## manganese phosphorus triselenide(01-12) slab in R-3, terminated by half a layer of Se, with Mn, 2 Se and P beneath, from the bulk band edges
r2SCAN+rVV10 results
electron affinity (EA): 3.78 eV

## tetragonal magnesium cobalt hydride(201) slab, terminated by 2 H (out of CoH4), with half a layer of Mg2H2, CoH2 (out of CoH4) and 2 Mg beneath, from the bulk band edges
DFT-r2SCAN results
electron affinity (EA): 3.19 eV

## InCr5Se8(40-1) slab in Cm, Se-terminated, with Cr, Se, 2 Se, Cr and In beneath, from the bulk band edges
DFT-HSE06 results
electron affinity (EA): 5.05 eV

## BaCa(O2)2(001) slab in P-1, CaO2-terminated, with O beneath, from the bulk band edges
DFT-r2SCAN results
electron affinity (EA): 0.61 eV

## CaGe2O5 in P-1, (110) surface, ending in 2 O over O, from the bulk band edges
DFT-r2SCAN results
electron affinity (EA): 3.74 eV

## NiGa2SnO6 in R3, (11-20) surface, ending in O over O, O and NiGa2Sn, from the bulk band edges
DFT-HSE06 results
electron affinity (EA): 4.94 eV

## Mg2ZnAs2(10-10) slab in P3m1, terminated by half a layer of Mg, with ZnAs beneath, from the bulk band edges
DFT-HSE06 results
electron affinity (EA): 3.10 eV

## In2AlAs3(001) slab in I-4m2, terminated by half a layer of In, with As and Al beneath, from the bulk band edges
r2SCAN+rVV10 results
electron affinity (EA): 4.02 eV